W2RuC in P-6m2 by r²SCAN -> theoretical electronic band gap 0.00 eV
LiFeV2O7 in Cc by r2SCAN+U -> theoretical electronic band gap 2.50 eV
GeV3OS4 in Pbam by r2SCAN+rVV10 -> theoretical electronic band gap 0.00 eV
Al2SeO6 in P321 by HSE -> theoretical electronic band gap 4.89 eV
Li6Ni2MnSc2VMo4O16 in P222 by HSE -> theoretical electronic band gap 2.82 eV
La2Co3Ru in R-3m, no spin by r²SCAN -> theoretical electronic band gap 0.00 eV
Nb2Te5 in P2_1/m by r²SCAN -> theoretical electronic band gap 0.00 eV
Cs6K2AuTl11 in R-3c by r²SCAN -> theoretical electronic band gap 0.62 eV
YIrS3 in Pnma by r²SCAN -> theoretical electronic band gap 1.22 eV
MgAl2Se4 in P-3m1 by HSE -> theoretical electronic band gap 2.05 eV
Mg3Al3N5 in P1 by HSE -> theoretical electronic band gap 3.63 eV
NaMo3Se3 in P6_3/m by HSE -> theoretical electronic band gap 0.40 eV